With DFT-r2SCAN, we obtain for a near-interface Ga vacancy, Al2SiO5 on (0001) GaN (d = 6.1 Å into GaN from interface 1, the (0001) (Ga-polar) face of GaN against Al2SiO5, 4-fold N coordination, Fermi level at the GaN valence-band maximum, vs. α-Ga) (remark: one site in one model; a broken-symmetry spin state; not checked against measurements) a formation energy (charge +1) of 7.34 eV.
Calculations on an Ir substitutional on In (Ir_In) in ordered In0.25Al0.75P (space group P-43m) (alloy with an ordered atomic arrangement) with r2SCAN with HSE06 band edges (remark: such peaks were too low in GaN) yield an emission peak if radiative (electron capture at charge +1) of 1.12 eV.
With r2SCAN on r2SCAN+rVV10 geometries, we obtain for a surface Zr atom (bonded to 6 O, and to O of the adsorbate; 1.2 Å below the adsorbate-free surface's top heavy atom) beside intact adsorbed benzaldehyde on hydroxylated (-111) surface of monoclinic ZrO2 with 4.5 bridging OH groups per nm² (surface concentration Γ = 0.75 nm⁻²) (remark: a bond of the surface opens) a Bader charge of Zr (ground state) of 2.70 e and a Bader charge of Zr (with the core hole, counting its charge) of 2.74 e.
With r2SCAN+rVV10//rev-vdW-DF2, we obtain for Co/Si-terminated CoSi2(110) with adsorbed CH3C(CH)NCCHN (remark: the same calculation in rev-vdW-DF2 missed its lab check) a formation energy (against CH4(g), NH3(g) and H2(g)) of 6.30 eV.
Calculations on a t-HfO2 (101) slab in vacuum (P42/nmc, 6 cation layers) (orientation given for a 3.6 × 3.6 × 5.2 Å bulk cell, uncapped, yttrium doping in the outermost cation plane, 2 Y in place of Hf with 1 oxygen vacancy per 45 Å² cell) with r2SCAN+rVV10 (remark: not checked against measurements; the doped film is only metastable) yield a mean change on doping in the bond vectors of cation layer 1 (counted from the face near the dopants) of 0.40 Å, a mean change on doping in the bond vectors of cation layer 2 (counted from the face near the dopants) of 0.43 Å, a mean change on doping in the bond vectors of cation layer 3 (counted from the face near the dopants) of 0.11 Å, a mean change on doping in the bond vectors of cation layer 4 (counted from the face near the dopants) of 0.04 Å, a mean change on doping in the bond vectors of cation layer 5 (counted from the face near the dopants) of 0.01 Å and a mean change on doping in the bond vectors of cation layer 6 (counted from the face near the dopants) of 0.01 Å.
With DFT-r2SCAN, we obtain for the (211) surface of CaO (space group Fm-3m) (15.6 Å slab, with a stepped cut in a cell of 6.78 × 8.30 Å, for the O atom 1.00 Å below the outermost atom) a Bader charge of -1.48 e and a shortest O-Ca distance of 2.104 Å.
Calculations on interstitial Co in amorphous Ge2As3Se5 (+3 charge state, Fermi level at the middle of the gap, averaged over supercells using the most stable site in each) with DFT-r2SCAN (remark: not checked against measurements; a learned potential made the glass; the guest binds to a flaw of the glass in some cells; charge or spin leaves the guest in some cells) yield a solution energy (against bulk Co) of 2.01 eV and a solution energy (against a free Co atom) of -2.61 eV.
With DFT-r2SCAN, we obtain for an additional C atom in a-Ta50C25N25 (mean across simulation boxes, uncorrected for zero-point motion) (remark: not checked against measurements; one hop may have a higher saddle; exchange with the host's own atoms wasn't searched, and may be easier; for H in metallic glasses such barriers are mostly above the measured ones; a learned potential made the glass) an activation energy of permeation (per atom, from diamond) of 2.91 eV.
With harmonic transition-state theory on optB88-vdW//rev-vdW-DF2, we obtain for CH3CHCH2* → CH2CHCH2* + H* on Si-terminated IrSi(011) (b < a < c) with 15.3 Si nm⁻² preadsorbed (surface cell area 1.57 nm²) (remark: the same calculation in rev-vdW-DF2 missed its lab check on clean surfaces' barriers; the barrier may be too high, as the path starts above the reactants' lowest state; the layer is metastable) a log10 of the reaction probability per collision from the gas (300 °C) of -2.0.
Calculations on the V_Rh–I complex in RhSi (space group Pnma) (5 Rh and 5 Si neighbouring I, after migration of one Si from its own sublattice to that of Rh, energy to create the vacancy included, I supplied by I2 gas, Rh removed to a pure Rh reservoir) with DFT-r2SCAN (remark: not checked against measurements) yield a solution energy (without zero-point energy) of 6.20 eV and a solution energy (with zero-point energy) of 6.22 eV.
Calculations on the F impurity in a Σ3 [1-10](112) symmetric tilt boundary of FCC Ir (taking the place of iridium atoms, 1.38 solute atoms per square nanometre) with DFT-r2SCAN yield a shortest F-Ir distance of 2.10 Å, a Bader charge of the F solute of -0.64 e and an expansion normal to the boundary, relative to the clean one of -0.01 Å.
With PBEsol ΔSCF on r2SCAN+rVV10 geometries, we obtain for a C atom (in C2H6Al; bonded to 3 H and Al) of the adsorbed product of the step AlMe3 → AlMe2* + Me* on Cu(100) (clean surface) (surface concentration Γ = 0.99 nm⁻²) (remark: its lab check passed, but had no case like this; the product may have lower forms) a core-level C 1s binding energy (from the Fermi level, calibrated to one measured line) of 283.36 eV.
Calculations on SiH2Cl2 on GaN(10-10) with every surface Ga bonded to one F and every surface N bonded to one H (molecular adsorbate, areal density 1.01 nm⁻²) with RPBE-D3//r2SCAN+rVV10 (remark: not checked against measurements; at best metastable, as a reacted form is lower in r2SCAN+rVV10) yield an adsorption energy (negative if bound) of -0.47 eV.
With PBEsol on HSE06 geometries, we obtain for an O vacancy neighboring an Al substitutional on La (V_O–Al_La) in A-type La2O3 (charge -2, spin 1, on the O site with 4 La at a mean 2.39 Å, about C1 symmetry, nucleus: La with 6 O at 2.35 to 2.84 Å, 3.83 Å from the atom with the most spin) (remark: hardly checked against measurements for such a metal; the ground state is unsure; probably depends on the cell's size; the orbital term is left out, and may be large; the isotropic part lacks core polarization) an isotropic ¹³⁹La hyperfine coupling a of 58.9 MHz and an axial ¹³⁹La hyperfine coupling b (A∥ = a + 2b) of 3.07 MHz.
Calculations on the reaction Ge-H* + InMe3 → Ge-InMe2* + CH4 (ligand exchange on a hydrogen-ended surface) on Ge(111), with one H on each top Ge atom (1.25 nm² cell) with transition-state theory on rev-vdW-DF2//r2SCAN+rVV10 (remark: not checked against measurements) yield a log10 of the rate of crossing the barrier in s⁻¹ (from the gas at 1 Torr, per free site, 100 °C) of -6.8, a log10 of the rate of crossing the barrier in s⁻¹ (from the gas at 1 Torr, per free site, 200 °C) of -5.3, a log10 of the rate of crossing the barrier in s⁻¹ (from the gas at 1 Torr, per free site, 300 °C) of -4.4, a log10 of the rate of crossing the barrier in s⁻¹ (from the gas at 1 Torr, per free site, 400 °C) of -3.7, a log10 of the rate constant of crossing the barrier in s⁻¹ (from the adsorbed state, 100 °C) of 0.7 and a log10 of the rate constant of crossing the barrier in s⁻¹ (from the adsorbed state, 200 °C) of 3.1.
With harmonic transition-state theory on r2SCAN+rVV10//rev-vdW-DF2, we obtain for the reaction Ni(tmeda)Cl2* → Ni(tmeda)Cl* + Cl* on Ni/Si-terminated NiSi(111) precovered with 5.2 Cl per nm² (1.54 nm² cell, tmeda: tetramethylethylenediamine) (remark: the same calculation in rev-vdW-DF2 missed its lab check on clean surfaces' barriers; the layer rearranges into a higher form than its reference, and a lower one may exist; the search may have missed a lower arrangement of the layer; may be too fast, as any rise to the separated fragments isn't counted; may be bound too weakly, as this method favours another spin) a log10 of the forward rate constant in s⁻¹ (200 °C) of 13.0, a log10 of the forward rate constant in s⁻¹ (300 °C) of 13.1 and a log10 of the forward rate constant in s⁻¹ (400 °C) of 13.1.
With r2SCAN+rVV10, we obtain for a tungsten vacancy near the interface of h-BN on monolayer WSe2 (in monolayer WSe2, 3.2 Å from interface 2, coordinated by 6 Se) (remark: one site in one model; one charge is only metastable; includes a wider rearrangement of the stack; not converged with the cell's size; the same calculation in HSE06 missed its lab check) a transition level above valence band of monolayer WSe2 (+1/0) of -0.21 eV.
With r2SCAN+rVV10, we obtain for the band of the Al-Cl stretch of Cl bonded to Al and Mo (the higher in wavenumber of 2 such; 2 modes per cell) at the reacting site after the step MoCl4* → MoCl3* + Cl* (earlier: MoCl5 dissociates at its bond to Cl) on Al(111) (clean) (cell area 1.1 nm²) (remark: such values missed their lab check in r2SCAN+rVV10; the product may have lower forms) a harmonic wavenumber (intensity-weighted mean) of 444 cm-1.
Calculations on a C atom (bonded to 3 H and Si; one of 3 alike) of intact adsorbed SiMe3(NMe2) on bare GaAs(110) (coverage 0.74 per nm²) with HSE06 ΔSCF on r2SCAN+rVV10 geometries (remark: not checked against measurements) yield a core-level C 1s binding-energy shift (relative to C bonded to 3 H and Si in gaseous SiMe3(NMe2)) of -0.11 eV.
Calculations on (111) cleavage with Ni replacing Rh atoms at the fracture plane in Rh (space group Fm-3m) (Γ_Ni = 4.0 nm⁻² (1 per 4 primitive 2D cells), cell charge q = 0, cleaved between atomic planes spaced by 2.19 Å) with r2SCAN+rVV10 on r2SCAN geometries (remark: not checked against measurements; r2SCAN probably overstates the clean faces' magnetism) yield a relaxed work of separation (both faces together) of 5.20 J/m².
Calculations on a W substitutional on In neighboring a C substitutional on O (W_In–C_O) in bixbyite In2O3 (lowest-energy configuration for each charge state) with DFT-r2SCAN (remark: not checked against measurements) yield a lowest principal value of the elastic dipole (positive if it expands the crystal) (charge +3, Fermi level at the valence band top) of 1.1 eV, a middle principal value of the elastic dipole (positive if it expands the crystal) (charge +3, Fermi level at the valence band top) of 5.6 eV and a highest principal value of the elastic dipole (positive if it expands the crystal) (charge +3, Fermi level at the valence band top) of 8.1 eV.
With rev-vdW-DF2, we obtain for NO on PF3/Ru(0001) at a precoverage of 2.9 PF3/nm² (surface cell area 1.02 nm²) a net Bader charge on the adsorbate of -0.63 e, a work function change on adsorption of 0.14 eV and a highest harmonic wavenumber of the adsorbate of 1408 cm-1.
With PBEsol on rescaled r2SCAN geometries, we obtain for a free-standing 0.65 nm thick (0001) film of Os (space group P63/mmc) (3 atomic layers, with 7.7 N atoms/nm² adsorbed in an ordered layer on the top face) (remark: this method missed its lab check on elements' work functions) a work function (mean of the top and bottom faces) of 5.73 eV.
Calculations on one impact of a neutral 50 eV Ar atom on bare TiN(100) slab (incident along the normal, aimed at a point 0.1 Å from the highest Ti atom, on a line that passes 0.10 Å from Ti 0.2 Å below the top and 0.10 Å from N 2.2 Å below the top, slab at 0 K) with DFT-r2SCAN (remark: not checked against measurements; one trajectory, not a mean) yield a lasting energy change (of the relaxed slab and whatever left it, at rest, over the untouched slab and the free projectile) of 11.82 eV.
Calculations on an O atom (bonded to 1 Ga and 3 Zn; 2.89 Å from the defect) at an O vacancy holding one H (charge +1; as H on metal; the missing O was bonded to 5 Zn; nearest metals Zn at 2.1 Å, Zn at 2.1 Å, Zn at 2.4 Å, Zn at 2.4 Å and Zn at 2.8 Å) in amorphous Ga-Zn mixed oxide with a molar Ga-to-Zn ratio of 1:5 with LAK on r2SCAN geometries (remark: such values missed their lab check; a learned potential made the glass) yield a quadrupole coupling C_Q of ¹⁷O of -3.79 MHz.
With r2SCAN on HSE06 geometries, we obtain for a Zn substitutional on Al neighboring a C substitutional on O (Zn_Al–C_O) in α-Al2O3 (space group R-3c) (charge 0, spin 1/2, about C1 symmetry, nucleus: Al with 6 O at 1.83 to 1.98 Å, 2.89 Å from the atom with the most spin) (remark: this charge is never the stable one; the sign means little, as η is near 1) a quadrupole coupling eQVzz/h of ²⁷Al of 3.51 MHz.
With r2SCAN ΔSCF on r2SCAN+rVV10 geometries, we obtain for an Al atom (in C2H6Al; bonded to 2 C, and to Br of the surface) of reacted AlMe3 (split into C2H6AlBr (with Br from the slab, with no bond to the surface) and CH3 (on Si)) on Si(100)-(2×1) with the dangling bond of every dimer atom saturated by one Br (surface concentration Γ = 0.85 nm⁻²) (remark: its lab check passed, but had no case like this; its calibration, in a metal, may not carry over; other products may be lower) a core-level Al 2p3/2 binding energy (from the vacuum level of the adsorbate-free surface, calibrated to one measured line) of 79.18 eV.
Calculations on a t-Hf0.5Zr0.5O2 (001) slab in vacuum (P42/nmc, 2 cation layers) (indexed with a = 3.6 Å, b = 3.6 Å, c = 5.2 Å, alternating Hf/Zr layers, coverage of 2 H2O per 26 Å² surface cell on each side) with r2SCAN+rVV10 (remark: not checked against measurements; it may have no barrier to the lower form; only metastable) yield a surface stress along the cell's 5.06 Å edge (positive if tensile) of -2.03 N/m, a surface stress perpendicular to the cell's 5.06 Å edge (positive if tensile) of -0.67 N/m and a magnitude of the shear surface stress along the cell's 5.06 Å edge of 0.94 N/m.
Calculations on the aqueous oxidation of the Si-Ge bond of Si(GeH3)2(OH)-GeH3 (a cluster model of SiGe) by peracetic acid with HF (3 further explicit waters, etchant at 1 mol/L, its parts already together, multistep oxidation) with ωB97M-V/SMD//B3LYP-D4 (remark: this method missed its lab check) yield an electronic energy of the reactant complex relative to the separated reactants of -44.2 kJ/mol, an electronic energy of the first transition state relative to the separated reactants (Si-O forms and H transfer) of 13.3 kJ/mol, an electronic energy of the intermediate relative to the separated reactants (adduct) of 11.0 kJ/mol, an electronic energy of the second transition state relative to the separated reactants (Ge-O forms, Si-Ge breaks, O-O breaks and 2 H transfers) of 25.5 kJ/mol and an electronic energy of the product complex relative to the separated reactants of -503.4 kJ/mol.
Calculations on the band of the umbrella of CH3 bonded to Al (4 modes per cell) at the reacting site after the step O-SiMe3* + Al2Me6 → O-Al2Me5* + SiMe4 (earlier: SiMe3(NMe2) binds at O-H and loses NMe2 as HNMe2) on α-cristobalite SiO2(101) slab bearing 4.9 single silanols (≡Si-OH) per square nanometer of surface (cell area 1.6 nm²) with DFT-PBEsol (remark: such values missed their lab check in r2SCAN+rVV10; the product may have lower forms) yield a harmonic wavenumber (intensity-weighted mean) of 1143 cm-1.
Calculations on the etch step HCl(g) → Cl (on 1 Y) + H (on 1 O) (HCl splitting its H-Cl bond, starting over Y and O) on fluorinated (111)-oriented slab of bixbyite Y2O3 with 9.3 × 10¹⁴ fluorine atoms per cm² (1.94 nm² surface cell) with r2SCAN+rVV10 (remark: the surface has many forms, and lower ones may exist) yield a zero-point correction to the reaction energy (from the separated reactants to the product) of 0.14 eV.
Calculations on one He atom in vitreous MgSiO3 (lowest-energy interstitial site of one cell, centre 2.52 Å from the nearest pristine host atom, shortest contact with the host He···Mg 2.49 Å) with r2SCAN+rVV10 (remark: not checked against measurements; a learned potential made the glass; bonds of the glass change) yield a solution energy (from the free gas, negative if bound) of -0.03 eV and a zero-point correction to the solution energy of 0.03 eV.